| Compound | Space group | Method | Remark | Result |
|---|---|---|---|---|
| CuNiW2 | Pbcm | DFT-r2SCAN | - | volume 13.5 Å³/atom |
| Ti13Ga3B20 | P-3m1 | DFT-r2SCAN | - | magnetic moment per atom 0.00 μ_B/atom |
| IrSiP | Pmn21 | DFT-HSE06 | - | calculated minimum direct band gap 1.15 eV; bandgap calculated with spin–orbit coupling (SOC) 0.43 eV |
| Hg2AgPu5 | I4/mcm | DFT-r2SCAN | the magnetic order is undecided | magnetic moment per atom 0.00 μ_B/atom |
| Zr2Hf2CN3 | R-3m | DFT-r2SCAN | - | magnetic moment per atom 0.00 μ_B/atom |
| ZrPtO4 | P2/c | the learned potential PET-MAD, at its own relaxed structure and not DFT's | - | MLIP-relaxed volume 11.76 Å³/atom; formation energy from a machine learning potential at its own optimized geometries -2.072 eV/atom; MLIP energy above competing phases (MLIP-relaxed structures) 109 meV/atom |
| In2Ge2S3 | P-3m1 | r2SCAN+rVV10 | - | magnetic moment per atom 0.00 μ_B/atom |
| Mo3O5 | P-1 | DFT-HSE06 | - | volume 12.3 Å³/atom |